hexagonal SiC (4H, P6₃mc) containing 3.8×10²⁰ Sb atoms/cm³ in place of 0.781% of the C atoms, periodic array of neutral dopants, site beside 4 Si (hexagonal), at the undoped r2SCAN lattice, a competing form, moved to the site beside 4 Si (quasi-cubic), site symmetry 3m / r2SCAN (remark: not checked against measurements) / relative energy ΔE with respect to the lowest-energy configuration of site symmetry 3m 0.01 eV / average bond length around Sb 2.316 Å / shortest distance from Sb to an atom in its first coordination shell 2.315 Å / d_max(Sb–NN) 2.319 Å / Sb displacement from the substitutional site 0.05 Å
Ga2O3(010) (β phase, bare surface), top Ga atom (originally bonded to 3 O) carrying 1 dmae (the surface has 1 H on its O atoms; dmae = 2-dimethylaminoethoxide), surface area of 1.37 nm² per cell / r2SCAN+rVV10 (remark: the surface is metastable, as it has a lower form) / Bader net atomic charge (NAC) of Ga 1.89 e / total ligand charge by Bader partitioning -0.49 e / outward displacement Δz of the gallium atom 0.28 Å / shortest bond distance from the Ga atom to the surface 1.81 Å / number of surface atoms still bonded to the Ga atom 2
hexagonal TaSi2 [P6_222, hexagonal], potassium substituting for tantalum, Δμ_i ≤ 0 and vacancy E_f ≥ 0 as the only bounds on the rich limits, no limits from other compounds / r2SCAN (remark: not checked against measurements) / defect formation energy of dissolved K, Ta-rich chemical potentials, bulk K reference 7.17 eV / defect formation energy of dissolved K, Si-rich chemical potentials, bulk K reference 5.80 eV
amorphous In-Ga-Zn oxide (In:Ga:Zn = 2:3:1), O atom (bonded to 1 In and 2 Ga at 1.80 to 2.15 Å), defect-free, quenched sample 3 / r2SCAN with semicore states (remark: such values missed their lab check; a learned potential made the glass) / C_Q (e²qQ/h) of ¹⁷O 4.09 MHz
Ruddlesden-Popper Ba5Ti4O13, stress-free, space group Fmm2, the ideal Ruddlesden-Popper cell's axes a ≤ b / PBEsol (remark: the same calculation in PBEsol on the r2SCAN+rVV10 structure missed its lab check) / optical relative permittivity parallel to a 5.69 / b-axis optical permittivity 5.69 / optical dielectric constant along the c axis 5.79
Ge(110) with a monolayer of H (one on each outermost Ge atom), etch step (*Ge)GeF3 → *GeF + GeF2(g) (GeF2 leaving; once the site has reacted with 2 HF), simulation cell of 1.36 nm² / r2SCAN+rVV10 (remark: its k-points omit Γ, so the gap may be too wide; may include the relief of strain in an etched pit) / highest occupied energy level of the slab relative to vacuum after the reaction step and removal of any gaseous product -5.08 eV / E_LUMO of the reacted slab (E_vac = 0, any gas product removed) -2.94 eV
Sn substituting for Al at the (112)[1-10] symmetric tilt grain boundary in θ-CuAl2, 1.21 solute atoms per nm² / RPBE (remark: not checked against measurements; may include another fault beside the boundary; a lower structure may exist) / E_seg (best site, relative to the matching site in bulk CuAl2, negative if bound) -0.23 eV
amorphous indium gallium zinc oxide with an atomic ratio of In:Ga:Zn = 3:2:1, In atom (bonded to 6 O; 3.74 Å from the defect) at an O vacancy holding one H (charge -1; as H on metal; the missing O was bonded to 2 In, 1 Ga and 1 Zn; nearest metals Ga at 2.1 Å, In at 2.1 Å, Zn at 2.5 Å, In at 2.5 Å and In at 3.6 Å) / HSE06 on r2SCAN geometries (remark: such values missed their lab check, which had only other elements; a learned potential made the glass; metals trap two of the electrons, and in HSE06 such forms are almost never as stable as charge +1; includes a lasting rearrangement of the glass; the sign means little, as η is near 1) / ¹¹⁵In C_Q 151 MHz